rev-vdW-DF2 run on Al(N(CH3)2)(Me-amd) adsorbed on Al/Ru-terminated RuAl(110), Me-amd: N,N'-dimethylacetamidinate finished: d_min(Al–Ru), adsorbate Al to surface Ru = 2.50 Å, shortest Al-Al bond length at the adsorbate/surface interface = 2.89 Å, d_min(N–Ru), adsorbate N to surface Ru = 2.23 Å, longest intra-adsorbate Al-N bond length = 1.95 Å, longest intra-adsorbate C-N bond length = 1.47 Å, d(Al–C) in the adsorbate = 2.35 Å